Simulation summary

one Sn atom on free-standing monolayer 1T-HfSe2 with one Se vacancy in the upper face
functional: r2SCAN+rVV10
remark: this method missed its lab check
binding energy at the global-minimum site with respect to the free atom, positive if bound: 2.94 eV
transition-state energy relative to the isolated atom, for passage through the sheet: 0.30 eV
most favorable site energy measured from bulk tin: 0.45 eV
saddle-point energy for Sn permeation through the sheet, relative to bulk Sn: 3.69 eV
relative energy of the deepest site (zero: adatom on pristine sheet): -1.01 eV
energy at the top of the pass-through path measured from the adatom state on the pristine monolayer: 2.24 eV

Zr single atom on defective free-standing 1H-TaS₂ monolayer with one missing Ta atom
functional: r2SCAN+rVV10 on rev-vdW-DF2 geometries
remark: this method missed its lab check; noisy, as this method makes the sheet falsely magnetic
binding energy at the global-minimum site with respect to the free atom, positive if bound: 12.60 eV
transition-state energy relative to the isolated atom, for passage through the sheet: -8.82 eV
relative energy of the deepest site (zero: adatom on pristine sheet): -5.81 eV
energy at the top of the pass-through path measured from the adatom state on the pristine monolayer: -2.03 eV

Ru (space group P63/mmc), N-N pair (interstitial N), 96-site supercell, 2.59 Å apart, sharing 2 host neighbours, each N beside 6 Ru
functional: RPBE on rescaled r2SCAN geometries
remark: not checked against measurements
binding energy (positive for attraction): -0.304 eV

single Zn atom on freestanding 1H-WSe₂ monolayer with two adjacent Se vacancies in the top Se layer
functional: r2SCAN+rVV10
remark: this method missed its lab check
binding energy at the global-minimum site with respect to the free atom, positive if bound: 0.97 eV
transition-state energy relative to the isolated atom, for passage through the sheet: 1.93 eV
most favorable site energy measured from bulk zinc: 0.71 eV
saddle-point energy for Zn permeation through the sheet, relative to bulk Zn: 3.62 eV
relative energy of the deepest site (zero: adatom on pristine sheet): -0.79 eV
energy at the top of the pass-through path measured from the adatom state on the pristine monolayer: 2.12 eV